glassy Zn2SiO4, reaction Zn-O + CH3OH → Zn-OCH3 + H-O of one molecule with one Zn-O bond, at one 2.01 Å bond picked as typical, with the attacked Zn bonded to 4 O, and the leaving O to 1 Si and 3 Zn at angles of 95°, 123° and 135° to the bond by transition-state theory on r²SCAN+rVV10 (remark: not checked against measurements; a learned potential made the glass; other bonds change too; may be several orders of magnitude too high; the search is unsure in glasses with a metal; includes the molecule's move from another atom, where it may react more easily; no tunnelling or back reaction) -> log10 of the rate constant in s⁻¹ (once the molecule is beside the bond, 25 °C) -14.6
α-cristobalite SiO2(101) with OSi(CH3)3 and OH surface densities of 2.4 and 2.4 nm⁻², respectively, band of the antisymmetric deformation of CH3 bonded to Si (10 modes per cell) at the reacting site after the step O-H* + SiMe3(NMe2) → O-SiMe3* + HNMe2, 1.6 nm² cell by rev-vdW-DF2 (remark: such values missed their lab check in r2SCAN+rVV10; one of several forms of this termination; the product may have lower forms) -> harmonic wavenumber (intensity-weighted mean) 1405 cm-1
gas-phase reaction W(CO)5(PH3) → W(CO)5 + PH3 by a collision-limit estimate on r²SCAN-D4//PBE0-D3(BJ) (remark: not checked against measurements) -> log10 of an upper bound on the high-pressure rate constant in s⁻¹ (200 °C) 0.1, log10 of an upper bound on the high-pressure rate constant in s⁻¹ (300 °C) 3.2, log10 of an upper bound on the high-pressure rate constant in s⁻¹ (400 °C) 5.3
hydroxylated MgO(111) surface with 13.1 bridging OH groups per nm², W atom (in F5W; bonded to 5 F, and to O of the surface) of reacted WF6 (split into F5OW (with O from the slab, with no bond to the surface) and F (on Mg)), coverage 1.09 per nm² by r²SCAN ΔSCF on r²SCAN+rVV10 geometries (remark: not checked against measurements; other products may be lower; less sure for a transition metal in a compound) -> initial-state part of the W 4f7/2 shift (relative to W bonded to 6 F in gaseous WF6) -4.86 eV